Calculated properties

Task: estimate the DFT (PBEsol) result for a sheet of SnS2 (on the lattice of WS2).
Answer: mean distance to the nearest neighbour 2.516 Å, height between the outermost atoms 3.481 Å and mean distance from the Sn site to its 6 nearest neighbours 2.516 Å

Task: estimate the DFT (PBEsol) result for CoNiW₂ in No. 123 (using the Fe₂CoNi cell parameters).
Answer: mean distance to the nearest neighbour 2.426 Å and mean distance from the W site to its 14 nearest neighbours 2.588 Å